DFT results

Formula  Space group  Method  Result
Li6NiF8  Fm-3m  r2SCAN+U  closest Ni–F contact distance 1.97 angstrom; closest Li–F contact distance 2.03 angstrom
Ti4VFe  C2/m  DFT (r2SCAN)  EFG V$_{zz}$ (V) -1.39 ×10²¹ V/m²; asymmetry parameter η of the V EFG tensor 0.79; unsigned quadrupole coupling constant (QCC) of V 1.75 MHz; highest ν$_{NQR}$(V) 0.350 MHz; EFG V$_{zz}$ (Fe) 1.62 ×10²¹ V/m²; asymmetry parameter η of the Fe EFG tensor 0.15
Br$_{8}$PuTl$_{6}$  P$\bar{3}$1m  r2SCAN+U  electron occupation of the 6s subshell per thallium atom 1.9; VBM-referenced center of mass of the occupied Tl 6s partial DOS -6.52 eV; electron occupation of the 6p subshell per thallium atom 0.8; electron occupation of the 6d subshell per plutonium atom 1.5; electron occupation of the 5f subshell per plutonium atom 5.9; VBM-referenced center of mass of the occupied Pu 5f partial DOS -0.40 eV
Au$_{2}$Zn$_{5}$  C2/c  DFT (r2SCAN)  Au 5d projected DOS at the Fermi level (states/eV per Au atom) 0.061; Zn 3d projected DOS at the Fermi level (states/eV per Zn atom) 0.006
Rb2OsBrCl6  P-1  r2SCAN+rVV10  magnitude of m$_{s}$(Os) with SOC 1.44 μB
MgSc$_{3}$  P4/mmm  DFT (r2SCAN)  B$_{0}$ 52 GPa
MnNi$_{2}$Zn$_{2}$  C2/m  r2SCAN + SOC  magnetization due to electron spin 0.81 T
CaMnO$_{2}$  Pmmn  r2SCAN+U  average volume per atom 12.3 Å^3/atom